Computed values

When the Sc_Hf–Al_Hf pair in o-HfO₂ in Pca2₁, No. 29 (charge -1, spin 1/2, about C1 symmetry, nucleus: Sc with 7 O at 2.04 to 2.57 Å, part of the defect, 2.57 Å from the atom with the most spin) is calculated with DD-PBE0 on HSE06 geometries (remark: this charge is never the stable one; the electron may be partly the host's own), the net spin within the atom's Voronoi cell is -0.002 electrons.